DFT results

[r2SCAN] cubic RhSn (P2_13): formation energy from the elements = -0.46 eV atom⁻¹
[r²SCAN+rVV10] tetragonal Ra2BiO3I (P4/nmm): formation energy from the elements = -2.16 eV atom⁻¹
[r2SCAN] monoclinic La2PtH3O2 (C2/m): mean atomic volume = 13.8 Å³/atom
[r²SCAN+U] triclinic KFeSi2O6 (P1): volumetric mass density = 2.67 g cm⁻³ [experiment: KFeSi2O6 (Fe-leucite, I41/a): density = 2.695 g/cm³ (X-ray density)]
[LDA] perovskite LuGaO3 (Pnma): computed E_gap = 4.22 eV
[HSE06] rhombohedral K4BeSb2 (R-3m): mean atomic volume = 40.8 Å³/atom
[r2SCAN] BaBr2·2H2O (C2/c): mean atomic volume = 16.0 Å³/atom
[r2SCAN] Zr3Rh (Cmcm): net spin moment = 0.00 μB/atom
[PBE] monoclinic NiTi2S4 (C2/m): computed E_gap = 0.00 eV
[r²SCAN+rVV10] trigonal Mg2MnPBr3 (P3m1): mean atomic volume = 23.4 Å³/atom
[r2SCAN] SrIr3Sn4 (P4/mmm): formation energy from the elements = -0.38 eV atom⁻¹
[r²SCAN+U] NaCoO2 (Pna21): highest magnetic moment on any atom = 2.75 μ_B, saturation magnetisation μ_0M_s = 0.00 T, energy of the lowest non-ferromagnetic order relative to the ferromagnetic state = -188 meV per magnetic atom
[r²SCAN+rVV10] Li2NiOsO6 (R3): formation energy from the elements = -1.47 eV atom⁻¹
[r²SCAN+rVV10] FeNiP (P4/nmm): highest magnetic moment on any atom = 2.43 μ_B, saturation magnetisation μ_0M_s = 0.00 T, spin polarization ratio at the Fermi energy (absolute value) = 0.0 %, energy of the lowest non-ferromagnetic order relative to the ferromagnetic state = -145 meV per magnetic atom
[r2SCAN] ErRh3Ir3Ge4 (P-6m2) (remark: 4f moments left out): net spin moment = 0.00 μB/atom
[HSE06] cubic NaMn3O4 (Pm-3m): HSE06 band gap = 0.00 eV